DFT results

rev-vdW-DF2 predicts that the dissociation of adsorbed CF2O into adsorbed CFO and F on Ru(0001) has a d(C–F) at the transition state for the bond being cleaved of 1.50 Å, a transition-state imaginary-mode wavenumber with immobile slab atoms, sign dropped of 50 cm⁻¹, a q_ads(TS), net Bader charge of -0.85 e and a ZPE correction to the forward barrier of -0.02 eV.